First-principles data

| compound | space group | case | functional | remark | result |
|---|---|---|---|---|---|
| monoclinic Mg2AuGa2 | C2/m | Hg on the Au site, 1 in every 6 substituted | r2SCAN+SOC | - | density of states within about 0.4 eV of the Fermi level 0.280 states/eV per atom |
| monoclinic SnPt3S4Se4 | Cm | neutral Se vacancy (site 4 of 4), 36-atom cell, μi = μi(pure element) | HSE06+D3(BJ) | doubtful: it includes the strain energy of another functional's geometry | formation energy 3.09 eV |
| orthorhombic ZrPdSi | Pnma | neutral interstitial Ag, 24-atom cell, μi = μi(pure element) | LDA | doubtful: it includes the strain energy of another functional's geometry | formation energy 4.99 eV |
| trigonal Co2Ni3Cu | P-3m1 | neutral Ni vacancy, 36-atom cell, μi = μi(pure element) | MACE-MPA-0 (machine-learned potential) | - | formation energy 1.52 eV |